DFT results

crystal; space group; case; functional; atomic volume [Å³ per atom]
Ca0.022Zn0.978Se; F-43m; random alloy; r2SCAN meta-GGA; 23.0